Simulation summary

DFT-HSE06 predicts that a Br_{Se} center in tetragonal Cu2MoSe4 (space group P-42m) (remark: further charges may be stable) has a donor level (+1/0) above Ev of 0.69 eV and a donor ionization energy (+1/0) of 0.66 eV. DFT-HSE06 predicts that a nearest-neighbor Ti_{Al}–Ca_{Al} pair in α-aluminium oxide (space group R-3c) (remark: shallow levels aren't counted) has a q_max (most positive stable charge) of 2 e and a lowest stable charge state of -2 e. DFT-r2SCAN predicts that a hexagonal Sc2Fe3Al(0001) slab (space group P6_3/mmc) (terminated by half a layer of Al, with Sc beneath) has an out-of-plane displacement of outer aluminum atoms (positive away from the slab centre) of -0.04 angstrom. r2SCAN+rVV10 with HSE06 band edges predicts that a Pd_{Mo} center in 2H-molybdenum(IV) sulfide (space group P6_3/mmc) (under the most favorable growth conditions for the defect) has a ΔHf (EF = E_VBM + Eg/2) of 3.18 eV. r2SCAN+rVV10 gives an orthorhombic CuGaTeSe(110) slab (space group I2_12_12_1) (CuGaSe2-terminated, with CuGaTe2 beneath, from the bulk band edges) an ionization potential (IP) of 4.97 eV. PBE0 gives a nearest-neighbor N_{O}–Al_{Si} pair in tetragonal zirconium(IV) silicate (space group I4_1/amd) (remark: the host may rearrange around N_O(+4)) a complex binding energy (positive = bound) for Al_{Si}′ + N_{O}^•••• ⇌ (Al_{Si}-N_{O})^••• of 3.83 eV. r2SCAN with HSE06 band edges gives an O_{i} center in tetragonal lanthanum orthovanadate a donor level (+1/0) above Ev of 0.95 eV, a donor ionization energy (+1/0) of 3.64 eV, a transition level (0/-2) above Ev of 3.36 eV and a transition level (0/-2) below Ec of 1.23 eV. r2SCAN+rVV10 with HSE06 band edges predicts that orthorhombic Ba2Ge2Te5 (space group Pna2_1) has an n-type doping limit (E_CBM − EF) of -0.13 eV. DFT-r2SCAN predicts that an orthorhombic CaAuIn(100) slab (space group Pnma) (Ca-terminated, with Ca beneath) has a vacuum work function of 2.53 eV. DD-RSH-CAM gives a N_{Se} center in monoclinic Cu2CdSiSeS3 (space group Cm) (remark: further charges may be stable) an acceptor ionization energy (0/-1) of 1.25 eV and an acceptor level (0/-1) below Ec of 1.42 eV. DFT-r2SCAN gives a neutral S vacancy in CuZn2AlS4 (space group I-42m) (S-rich) an energy of formation of 3.88 eV. DFT-HSE06 predicts that Mn on Mg's site in bridgmanite (MgSiO3) (space group Pnma) has a double donor level (+2/+1) above Ev of 1.03 eV, a double donor level (+2/+1) below Ec of 6.91 eV, a donor level (+1/0) above Ev of 2.25 eV and a donor ionization energy (+1/0) of 5.68 eV.